Computed values

With DFT-LDA, we obtain for a sheet of GeBiSbTe4 (space group R3m) (1 layer) (remark: doubtful) an ionization energy of 4.9 eV.